Within DFT (PBEsol), the neutral point defect Ga_{Pd} in LaPd2Ga3 intermetallic (#191) (36-atom simulation cell, with respect to the elemental phases) is found to have an E_f of 1.05 eV.
Within DFT (PBEsol), the neutral point defect V_{Nb} in Hf2ZrNbN4 (hafnium zirconium niobium nitride) (#65) (32-atom simulation cell, with respect to the elemental phases) is found to have an E_f of 1.52 eV.